| Crystal | System | Theory | Remark | ⁶⁷Zn quadrupole coupling constant (C_Q) [MHz] |
|---|---|---|---|---|
| a-In–Ga–Zn–O with cation ratio In:Ga:Zn = 2:1:3 | Zn atom (bonded to 4 O; 2.31 Å from the defect) at an O vacancy holding two H (charge +2; as one H on metal and a hydroxyl; the missing O was bonded to 4 In; nearest metals In at 2.2 Å, In at 2.2 Å, In at 2.5 Å, Zn at 3.0 Å and In at 3.1 Å) | LAK on r2SCAN geometries | such values missed their lab check; a learned potential made the glass; includes a lasting rearrangement of the glass | 24.3 |